Computed values

r2SCAN-D4/SMD//B3LYP-D4 gives the aqueous cleavage of the Si-O bond of Si(OSiH3)(CH3)2-OSiH3 (a cluster model of a low-k organosilicate) by HF with H3PO4 (3 further explicit waters, etchant at 1 mol/L, its parts already together, associative path) (remark: this method missed its lab check) a complexation free energy at 25 °C (reactant complex minus separated reactants) of 27.3 kJ/mol, a Gibbs energy of activation for TS1 measured from the separated reactants (Si-F formation and H transfer, 25 °C) of 82.4 kJ/mol, a free energy of the adduct intermediate relative to the isolated reactants at 25 °C of 77.2 kJ/mol and a ΔG of the product complex vs. separated reactants (25 °C) of 10.0 kJ/mol.

r2SCAN-D4/SMD//B3LYP-D4 gives the oxidative attack of aqueous H<sub>2</sub>O<sub>2</sub>, together with HCl, on the Si–Ge bond of the SiGe model cluster SiH<sub>2</sub>(OH)-GeH<sub>3</sub> (3 further explicit waters, etchant at 1 mol/L, its parts already together, multistep oxidation) (remark: this method missed its lab check) a complexation free energy at 25 °C (reactant complex minus separated reactants) of 16.1 kJ/mol, a ΔG<sub>TS1</sub> vs. isolated reactants (Si–O bond making plus 2 H transfers, T = 25 °C) of 47.2 kJ/mol, a free energy of the adduct intermediate relative to the isolated reactants at 25 °C of 39.3 kJ/mol, a ΔG<sub>TS2</sub> relative to the separated reactants, concerted Ge-O formation, Si-Ge and O-O scission and 2 H transfers, 25 °C of 40.6 kJ/mol and a ΔG of the product complex vs. separated reactants (25 °C) of -448.3 kJ/mol.

ωB97M-V/SMD//B3LYP-D4 gives the rupture of the Si–N linkage upon H₂F₃⁻ attack on Si(OH)₃–NHSi(OH)₃ (a molecular model of silicon nitride) in aqueous media (1 M etchant, 3 more waters treated explicitly, associative channel) (remark: this method missed its lab check) a complexation free energy at 25 °C (reactant complex minus separated reactants) of 5.8 kJ/mol, a Gibbs energy of activation for TS1 measured from the separated reactants (Si-F formation and H transfer, 25 °C) of 37.4 kJ/mol, a free energy of the adduct intermediate relative to the isolated reactants at 25 °C of -17.4 kJ/mol, a free energy of the second transition state (Si–N bond breaking and hydrogen transfer) with respect to the isolated reactants at 25 °C of 1.2 kJ/mol and a ΔG of the product complex vs. separated reactants (25 °C) of -52.8 kJ/mol.

ωB97M-V/C-PCM//B3LYP-D4 predicts that the aqueous cleavage of the Si-Br bond of Si(SiH3)3-Br (a cluster model of silicon after a halogen's etch) by OH⁻ (2 further explicit waters, etchant at 1 mol/L, direct path with no adduct) (remark: this method missed its lab check) has a complexation free energy at 25 °C (reactant complex minus separated reactants) of 33.7 kJ/mol and a ΔG of the product complex vs. separated reactants (25 °C) of -119.6 kJ/mol.

DLPNO-CCSD(T)/CBS//B3LYP-D4 plus ωB97M-V/SMD solvation gives the wet-etch step in which aqueous OH⁻ breaks the Si-O bond of the SiO<sub>2</sub> cluster model Si(OSiH<sub>3</sub>)(OH)<sub>2</sub>-OSiH<sub>3</sub> (no further explicit waters, etchant at 1 mol/L, associative path) (remark: this method missed its lab check; with so few waters the separated reactants lie too high, so the etchant seems too reactive) a complexation free energy at 25 °C (reactant complex minus separated reactants) of -53.9 kJ/mol, a Gibbs energy of activation for TS1 measured from the separated reactants (Si-O formation and H transfer, 25 °C) of 6.7 kJ/mol, a free energy of the adduct intermediate relative to the isolated reactants at 25 °C of -49.3 kJ/mol, a ΔG(isolated reactants → transition state 2) for cleavage of the Si–O bond at 25 °C of -21.3 kJ/mol and a ΔG of the product complex vs. separated reactants (25 °C) of -44.2 kJ/mol.

r2SCAN-D4/SMD//B3LYP-D4 predicts that the wet-etch step in which aqueous NH<sub>2</sub>O⁻ breaks the Ge-Si bond of the SiGe cluster model GeH<sub>2</sub>(OH)-SiH<sub>3</sub> (3 further explicit waters, etchant at 1 mol/L, associative path) (remark: this method missed its lab check) has a complexation free energy at 25 °C (reactant complex minus separated reactants) of 1.9 kJ/mol, a Gibbs energy of activation for TS1 measured from the separated reactants (Ge-O formation and H transfer, 25 °C) of 18.6 kJ/mol, a Gibbs free energy of the first intermediate (adduct) relative to the separated reactants at 25 °C of 4.3 kJ/mol, a ΔG(isolated reactants → transition state 2) for cleavage of the Ge–Si bond at 25 °C of 85.4 kJ/mol, a relative Gibbs energy ΔG of INT2 (bond cleaved, incoming group bound to the central atom, 25 °C, separated reactants as zero) of 69.5 kJ/mol and a free energy of the H-transfer transition state TS3 relative to the isolated reactants at 25 °C of 71.4 kJ/mol.

LC-ωPBE-D3(BJ)/SMD//B3LYP-D4 predicts that the reaction of the silicon oxynitride model cluster Si(OSiH<sub>3</sub>)<sub>2</sub>(NH<sub>2</sub>)-NHSiH<sub>3</sub> with aqueous H<sub>2</sub>F<sub>3</sub>⁻ to break the Si–N bond (3 further explicit waters, etchant at 1 mol/L, associative path) (remark: this method missed its lab check) has a complexation free energy at 25 °C (reactant complex minus separated reactants) of 16.8 kJ/mol, a first transition-state free energy referenced to the reactants at infinite separation (silicon–fluorine bond formation, 25 °C) of 29.5 kJ/mol, a Gibbs free energy of the first intermediate (adduct) relative to the separated reactants at 25 °C of -27.4 kJ/mol, a Gibbs free energy of the second intermediate (adduct) relative to the separated reactants at 25 °C of -4.8 kJ/mol, a relative Gibbs energy of the third transition state (Si-F bond formation, 25 °C, separated reactants = 0) of 18.7 kJ/mol and a ΔG(INT3, adduct) vs. separated reactants at 25 °C of -58.2 kJ/mol.

ωB97M-V/SMD//B3LYP-D4 predicts that H<sub>3</sub>O⁺-assisted cleavage of the Sn–N bond in Sn(OH)<sub>3</sub>-NHSn(OH)<sub>3</sub> (a model cluster for the oxidized tin nitride surface) by HF in water (3 further explicit waters, etchant at 1 mol/L, its parts already together, a path on which the metal first binds the new group) (remark: this method missed its lab check; includes the metal's uptake of water; the metal may hold too few waters; forms with a further bridge, which can be much lower, were left out) has a complexation free energy at 25 °C (reactant complex minus separated reactants) of -137.7 kJ/mol, a free energy of the second transition state (Sn–N bond breaking and hydrogen transfer) with respect to the isolated reactants at 25 °C of -87.3 kJ/mol and a ΔG of the product complex vs. separated reactants (25 °C) of -199.0 kJ/mol.

ωB97M-V/C-PCM//B3LYP-D4 gives aqueous Si–C bond cleavage by H2O, assisted by NH<sub>3</sub>, in the low-k organosilicate model cluster Si(OH)F<sub>2</sub>-CH<sub>3</sub> (3 further explicit waters, etchant at 1 mol/L, associative path) (remark: this method missed its lab check) a complexation free energy at 25 °C (reactant complex minus separated reactants) of 12.9 kJ/mol, a Gibbs energy of activation for TS1 measured from the separated reactants (Si-O formation and H transfer, 25 °C) of 48.8 kJ/mol, a free energy of the adduct intermediate relative to the isolated reactants at 25 °C of 8.6 kJ/mol, a Gibbs free energy of TS2 (Si–C bond cleavage with H transfer) relative to the separated reactants at 25 °C of 154.4 kJ/mol and a ΔG of the product complex vs. separated reactants (25 °C) of -75.9 kJ/mol.

PBE0-D3(BJ)/SMD//B3LYP-D4 predicts that the aqueous cleavage of the Ge-Ge bond of Ge(OH)-Ge at a corner of a ten-atom cage cut from germanium and capped with H, as on a (111) face (a cluster model of germanium) by F⁻ (3 further explicit waters, etchant at 1 mol/L, direct path with no adduct) (remark: this method missed its lab check) has a complexation free energy at 25 °C (reactant complex minus separated reactants) of 24.1 kJ/mol, a free energy at 25 °C of the bond-cleaved intermediate with a new group on the centre, relative to the isolated reactants of 107.2 kJ/mol, a free energy of the hydrogen-transfer transition state TS2 with respect to the isolated reactants at 25 °C of 140.4 kJ/mol and a ΔG of the product complex vs. separated reactants (25 °C) of 74.9 kJ/mol.

ωB97M-V/C-PCM//B3LYP-D4 predicts that H<sub>3</sub>O⁺-driven hydrolytic Si–C bond breaking in aqueous solution for Si(OH)<sub>3</sub>–C<sub>2</sub>H<sub>5</sub>, a cluster model of an unexposed or plasma-treated low-k film (3 further explicit waters, etchant at 1 mol/L, dissociative path) (remark: this method missed its lab check; probably too high, as the hydronium must stay beside the bond) has a complexation free energy at 25 °C (reactant complex minus separated reactants) of 25.0 kJ/mol, a Gibbs energy of the first transition state relative to the separated reactants (Si-C breaks and H transfer, 25 °C) of 166.8 kJ/mol, an intermediate-state free energy ΔG measured from the separate reactants at 25 °C (bond ruptured, nothing bound in its place) of 121.1 kJ/mol and a ΔG of the product complex vs. separated reactants (25 °C) of -50.0 kJ/mol.

r2SCAN-D4/SMD//B3LYP-D4 gives the aqueous cleavage of the Si-O bond of Si(CH<sub>2</sub>NH<sub>2</sub>)(OH)<sub>2</sub>-OSiH<sub>3</sub> (a cluster model of a low-k film or a silane's monolayer) by H<sub>3</sub>PO<sub>4</sub> (3 further explicit waters, etchant at 1 mol/L, associative path) (remark: this method missed its lab check) a complexation free energy at 25 °C (reactant complex minus separated reactants) of -51.7 kJ/mol, a first transition-state free energy referenced to the reactants at infinite separation (silicon–oxygen bond formation, 25 °C) of -20.8 kJ/mol, a free energy of the adduct intermediate relative to the isolated reactants at 25 °C of -29.8 kJ/mol, a free energy of the second transition state (Si–O bond breaking and hydrogen transfer) with respect to the isolated reactants at 25 °C of -2.2 kJ/mol and a ΔG of the product complex vs. separated reactants (25 °C) of -41.6 kJ/mol.

r2SCAN-D4/SMD//B3LYP-D4 gives the aqueous cleavage of the Si-O bond of Si(OSiH3)2F-OSiH3 (a cluster model of SiO2) by H3PO4 with H3O⁺ (3 further explicit waters, etchant at 1 mol/L, its parts already together, associative path) (remark: this method missed its lab check) a complexation free energy at 25 °C (reactant complex minus separated reactants) of 30.9 kJ/mol, a first transition-state free energy referenced to the reactants at infinite separation (silicon–oxygen bond formation, 25 °C) of 66.6 kJ/mol, a Gibbs free energy of the first intermediate (adduct) relative to the separated reactants at 25 °C of 53.8 kJ/mol, a free energy of the hydrogen-transfer transition state TS2 with respect to the isolated reactants at 25 °C of 59.3 kJ/mol and a relative Gibbs energy of TS3 (Si-O scission, 25 °C, separated reactants = 0) of 70.4 kJ/mol.

ωB97M-V/C-PCM//B3LYP-D4 predicts that the aqueous oxidation of the Si-Sb bond of Si(OH)3-SbH2 (a cluster model of antimony-doped silicon) by H2O2 (3 further explicit waters, etchant at 1 mol/L, multistep oxidation) (remark: this method missed its lab check) has a complexation free energy at 25 °C (reactant complex minus separated reactants) of 19.0 kJ/mol, a free energy of the adduct intermediate relative to the isolated reactants at 25 °C of 71.8 kJ/mol, a ΔG(TS2) vs. separated reactants (Sb–O forming, Si–Sb and O–O breaking, H transfer, 25 °C) of 97.8 kJ/mol and a ΔG of the product complex vs. separated reactants (25 °C) of -413.4 kJ/mol.

ωB97M-V/C-PCM//B3LYP-D4 predicts that Hf-O bond cleavage in the Hf(OH)<sub>3</sub>-OAl(OH)<sub>2</sub>(H<sub>2</sub>O) cluster model of doped or mixed HfO<sub>2</sub> by H<sub>3</sub>PO<sub>4</sub> in aqueous solution (3 further explicit waters, etchant at 1 mol/L, a path on which the metal first binds the new group) (remark: this method missed its lab check; includes the metal's uptake of water; the metal may hold too few waters; forms with a further bridge, which can be much lower, were left out) has a complexation free energy at 25 °C (reactant complex minus separated reactants) of -112.2 kJ/mol, a first transition-state free energy referenced to the reactants at infinite separation (hafnium–oxygen bond formation, 25 °C) of -86.0 kJ/mol, a ΔG(INT) relative to isolated reactants (bond unbroken, new metal-bound group other than H₂O, T = 25 °C) of -157.5 kJ/mol, a ΔG(isolated reactants → transition state 2) for cleavage of the Hf–O bond at 25 °C of -111.0 kJ/mol and a ΔG of the product complex vs. separated reactants (25 °C) of -149.2 kJ/mol.

ωB97M-V/C-PCM//B3LYP-D4 predicts that the attack of HF(aq) that breaks the Si–N bond of SiF<sub>3</sub>-N(SiH<sub>3</sub>)<sub>2</sub> (a cluster representing silicon nitride) (4 further explicit waters, etchant at 1 mol/L, associative path) (remark: this method missed its lab check) has a complexation free energy at 25 °C (reactant complex minus separated reactants) of 38.9 kJ/mol, a Gibbs free energy of the first intermediate (adduct) relative to the separated reactants at 25 °C of 7.5 kJ/mol, a free energy of the hydrogen-transfer transition state TS2 with respect to the isolated reactants at 25 °C of 28.8 kJ/mol, a Gibbs free energy of the second intermediate (adduct) relative to the separated reactants at 25 °C of 13.7 kJ/mol, a relative Gibbs energy of the third transition state (Si-O bond formation, 25 °C, separated reactants = 0) of 20.7 kJ/mol and a ΔG(INT3, adduct) vs. separated reactants at 25 °C of -22.6 kJ/mol.

ωB97M-V/C-PCM//B3LYP-D4 predicts that the rupture of the Ti–N linkage of Ti(OH)<sub>3</sub>-NHTi(OH)<sub>3</sub>, a molecular model of the oxidised titanium nitride surface, by the Cl⁻ anion in aqueous medium (3 further explicit waters, etchant at 1 mol/L, a path on which the metal first binds the new group) (remark: this method missed its lab check; includes the metal's uptake of water; the metal may hold too few waters; forms with a further bridge, which can be much lower, were left out) has a complexation free energy at 25 °C (reactant complex minus separated reactants) of -33.6 kJ/mol, a first transition-state free energy referenced to the reactants at infinite separation (titanium–chlorine bond formation, 25 °C) of -14.6 kJ/mol, a ΔG(INT) relative to isolated reactants (bond unbroken, new metal-bound group other than H₂O, T = 25 °C) of -22.3 kJ/mol, a ΔG(isolated reactants → transition state 2) for cleavage of the Ti–N bond at 25 °C of -2.9 kJ/mol and a ΔG of the product complex vs. separated reactants (25 °C) of -84.5 kJ/mol.

ωB97M-V/C-PCM//B3LYP-D4 predicts that HF<sub>2</sub>⁻-induced rupture of the Si–H bond of SiH(OH)<sub>2</sub>-H in aqueous media (3 further explicit waters, etchant at 1 mol/L, associative path) (remark: this method missed its lab check) has a complexation free energy at 25 °C (reactant complex minus separated reactants) of 7.1 kJ/mol, a first transition-state free energy referenced to the reactants at infinite separation (silicon–fluorine bond formation, 25 °C) of 38.5 kJ/mol, a free energy of the adduct intermediate relative to the isolated reactants at 25 °C of 21.6 kJ/mol, a Gibbs free energy of TS2 (Si–H bond cleavage with H transfer) relative to the separated reactants at 25 °C of 52.5 kJ/mol and a ΔG of the product complex vs. separated reactants (25 °C) of -94.1 kJ/mol.

LC-ωPBE-D3(BJ)/SMD//B3LYP-D4 predicts that the aqueous oxidation of the Si-P bond of SiH2(OH)-PH2 (a cluster model of phosphorus-doped silicon) by H2O2 with NH3 (3 further explicit waters, etchant at 1 mol/L, its parts already together, multistep oxidation) (remark: this method missed its lab check) has a complexation free energy at 25 °C (reactant complex minus separated reactants) of 15.6 kJ/mol, a first transition-state free energy referenced to the reactants at infinite separation (silicon–oxygen bond formation, 25 °C) of 55.1 kJ/mol, a free energy of the adduct intermediate relative to the isolated reactants at 25 °C of 26.3 kJ/mol, a ΔG(TS2) vs. separated reactants (P–O forming, Si–P and O–O breaking, H transfer, 25 °C) of 73.5 kJ/mol and a ΔG of the product complex vs. separated reactants (25 °C) of -362.6 kJ/mol.

PBE0-D3(BJ)/SMD//B3LYP-D4 predicts that the wet-etch step in which HF in water breaks the Ga-N bond of the GaN cluster model Ga(NH<sub>2</sub>)<sub>2</sub>(NH<sub>3</sub>)-NHGa(NH<sub>2</sub>)<sub>2</sub>(NH<sub>3</sub>) (3 further explicit waters, etchant at 1 mol/L, a path on which the metal first binds the new group) (remark: this method missed its lab check; includes the metal's uptake of water; the metal may hold too few waters; forms with a further bridge, which can be much lower, were left out) has a complexation free energy at 25 °C (reactant complex minus separated reactants) of -157.7 kJ/mol, a first transition-state free energy referenced to the reactants at infinite separation (gallium–fluorine bond formation, 25 °C) of -104.4 kJ/mol, a ΔG(INT) relative to isolated reactants (bond unbroken, new metal-bound group other than H₂O, T = 25 °C) of -126.1 kJ/mol, a ΔG(isolated reactants → transition state 2) for cleavage of the Ga–N bond at 25 °C of -86.8 kJ/mol and a ΔG of the product complex vs. separated reactants (25 °C) of -142.8 kJ/mol.

r2SCAN-D4/SMD//B3LYP-D4 predicts that the rupture of the Si–N linkage of SiH(OH)<sub>2</sub>-NHSiH<sub>3</sub>, a molecular model of silicon nitride, by HF together with H<sub>3</sub>PO<sub>4</sub> in aqueous medium (3 further explicit waters, etchant at 1 mol/L, its parts already together, associative path) (remark: this method missed its lab check) has a complexation free energy at 25 °C (reactant complex minus separated reactants) of 10.0 kJ/mol, a ΔG<sub>TS1</sub> vs. isolated reactants (Si–F bond making plus 2 H transfers, T = 25 °C) of 30.9 kJ/mol, a free energy of the adduct intermediate relative to the isolated reactants at 25 °C of -20.8 kJ/mol and a ΔG of the product complex vs. separated reactants (25 °C) of -56.3 kJ/mol.

PBE0-D3(BJ)/SMD//B3LYP-D4 gives the aqueous cleavage of the Si-Si bond of SiF3-Si(SiH3)2GeH3 (a cluster model of SiGe) by water (3 further explicit waters, in pure water, associative path) (remark: this method missed its lab check) a complexation free energy at 25 °C (reactant complex minus separated reactants) of 27.7 kJ/mol, a Gibbs energy of activation for TS1 measured from the separated reactants (Si-O formation and H transfer, 25 °C) of 55.6 kJ/mol, a free energy of the adduct intermediate relative to the isolated reactants at 25 °C of 7.4 kJ/mol, a G(TS2) − G(separated reactants) for Si–Si breaking with 2 H transfers at 25 °C of 71.8 kJ/mol and a ΔG of the product complex vs. separated reactants (25 °C) of -64.1 kJ/mol.

PBE0-D3(BJ)/SMD//B3LYP-D4 predicts that the Si–C cleavage reaction Si(OSiH<sub>3</sub>)(OH)<sub>2</sub>–CH<sub>3</sub> + F⁻ + NH<sub>4</sub>⁺ in water (cluster model of low-k OSG) (3 further explicit waters, etchant at 1 mol/L, its parts already together, associative path) (remark: this method missed its lab check) has a complexation free energy at 25 °C (reactant complex minus separated reactants) of 13.4 kJ/mol, a first transition-state free energy referenced to the reactants at infinite separation (silicon–fluorine bond formation, 25 °C) of 55.3 kJ/mol, a free energy of the adduct intermediate relative to the isolated reactants at 25 °C of 43.0 kJ/mol, a Gibbs free energy of TS2 (Si–C bond cleavage with H transfer) relative to the separated reactants at 25 °C of 163.8 kJ/mol and a ΔG of the product complex vs. separated reactants (25 °C) of -65.3 kJ/mol.

LC-ωPBE-D3(BJ)/SMD//B3LYP-D4 predicts that the wet-etch step in which aqueous OH⁻ breaks the In-As bond of the InAs cluster model In(OH)<sub>2</sub>(H<sub>2</sub>O)-AsH<sub>2</sub> (1 further explicit water, etchant at 1 mol/L, hydrolysis) (remark: this method missed its lab check; includes the metal's uptake of water; the metal may hold too few waters; with so few waters the separated reactants lie too high, so the etchant seems too reactive) has a complexation free energy at 25 °C (reactant complex minus separated reactants) of -47.8 kJ/mol, a ΔG(TS1) relative to the separated reactants, In-As bond breaking, 25 °C of 57.6 kJ/mol, a ΔG(INT) relative to reactants at infinite separation, bond broken, no new group other than water on the metal, 25 °C of 46.9 kJ/mol, a free energy of the hydrogen-transfer transition state TS2 with respect to the isolated reactants at 25 °C of 55.3 kJ/mol and a ΔG of the product complex vs. separated reactants (25 °C) of -10.1 kJ/mol.